Simulation summary

According to LDA, lanthanum yttrium oxide (LaYO3) (P3m1, No. 156) (pressurized to 1.5 GPa) has a calculated band gap of 3.98 eV.
At the PBEsol level, Sc2InN3 (I4/mmm) (+1.5% biaxial strain in the (001) plane, other dimensions held) shows a mean distance to the nearest neighbour of 2.228 Å, a shortest distance from N to its first shell of neighbours of 2.194 Å and a longest distance from N to its first shell of neighbours of 2.348 Å.
According to MEAM (force field), L12 PdCu3 (-0.8% (001) biaxial strain) (remark: without LO-TO splitting) has a highest zone-center phonon of 216 cm⁻¹.
According to r2SCAN, NbWC (P4/nmm) has a volume of 13.1 Å³ per atom.